DFT (LDA) run on orthorhombic InGaAsSb (Pmm2, orthorhombic), +0.75% isotropic strain within the (010) plane finished: V/N = 28.0 Å³ per atom